Task: estimate the DFT-r2SCAN result for CdNi4O8 in R-3m.
Answer: formation enthalpy -1.04 eV atom⁻¹

Q: What does DFT-r2SCAN give for Mg$_{4}$Ag$_{3}$Tl in P4/mmm, no. 123?
A: The density is 6.65 g/cm³, the energy relative to the most stable decomposition products is 12 meV atom⁻¹ and the DOS at E$_{F}$ is 0.29 per eV per atom.

Task: estimate the DFT-r2SCAN result for Fe$_{4}$Ni$_{5}$Zn in C2/m, no. 12.
Answer: shear modulus 76 GPa and Young's modulus of elasticity 199 GPa

Q: What does r2SCAN+rVV10 give for Zr$_{10}$Ga$_{3}$Sb$_{3}$ in P-62m, no. 189?
A: The degree of elongation of the equilibrium particle shape is 1, the flatness of the equilibrium crystal habit is 1.09, the percentage of total facet area from the dominant form in the equilibrium morphology is 35 %, the average surface energy γ$_{avg}$ of the Wulff particle is 1.86 J/m^2, the formation energy of a 5 nm nanoparticle is -0.438 eV atom⁻¹ and the ECS sphericity is 0.96.

Q: What does r2SCAN, against HSE06's band edges give for $\mathrm{Sn_{Ta}}$ in Li$_{2}$TaNbO$_{6}$ in R3, no. 146?
A: The E$_{C}$ − E$_{D}$ is 4.20 eV, the acceptor level above the VBM is 1.17 eV, the depth of the defect's deepest level from the nearer band edge is 1.17 eV, the defect-related photoluminescence (PL) peak energy is 2.61 eV and the classical carrier capture barrier ΔE$_{b}$ is 1.29 eV.

Q: What does DFT-r2SCAN give for CuAl$_{8}$Si$_{7}$O$_{28}$ in P1, no. 1?
A: The maximum local moment m$_{max}$ is 0.56 μB and the spontaneous magnetization is 0.02 T.

Q: What does DFT-r2SCAN give for LaVN$_{3}$ in P1, no. 1?
A: The volume is 12.9 A^3/atom.

Q: What does the study of adsorption in HSE06 (starting from r2SCAN's structures) give for the (001) facet of Sn$_{5}$Se$_{7}$ in C2/m, no. 12 (remark: on one of two sides that nearly tie)?
A: The energy of adsorption of CO from the Heyd–Scuseria–Ernzerhof (HSE06) functional is -0.12 eV.

Q: What does DFT-HSE06 give for Hg$_{3}$BeTe$_{4}$ in P-43m, no. 215?
A: The calculated E$_{g}$^dir is 0.93 eV.

Task: estimate the DFT-HSE06 result for $\mathrm{V_{O}}$ (q = 0) in CsSbTeO$_{6}$ in Imma, no. 74.
Answer: change in total supercell magnetisation on introducing a vacancy 0.00 μB

Task: estimate the DD-RSH-CAM with spin-orbit coupling result for brownmillerite Ba$_{2}$In$_{2}$O$_{5}$.
Answer: calculated E$_{g}$^dir − E$_{g}$ (DD-RSH-CAM) 0.00 eV

Q: What does the study of a molecule's splitting in DFT (r2SCAN, on a path from the gas that only a learned potential relaxed) give for the (101) facet of ScMoGe in Pnma, no. 62 (remark: on (101))?
A: The ΔE‡_diss from H$_{2}$(g) (r²SCAN) is 0 eV.

Q: What does DFT-r2SCAN give for the (1-10) facet of Zn$_{8}$Ge$_{4}$Si$_{4}$SbP$_{15}$ in P1, no. 1 (remark: may be polar)?
A: The γ$_{surf}$ is 0.98 J/m^2.

Task: estimate the the study of doping limits (r2SCAN+rVV10, against HSE06's band edges) result for Sr$_{4}$SeS$_{3}$ in C2/m, no. 12.
Answer: depth of the n-type pinning level below the bottom of the conduction band -1.46 eV and p-type doping limit relative to the valence band maximum -0.39 eV

Task: estimate the r2SCAN+rVV10 result for the (100) facet of rocksalt HoSb.
Answer: E$_{vac}$ − E$_{F}$ 4.18 eV

Task: estimate the DFT-r2SCAN result for the (110) facet of YPd$_{2}$Si in Pnma, no. 62.
Answer: E$_{vac}$ − E$_{F}$ 3.98 eV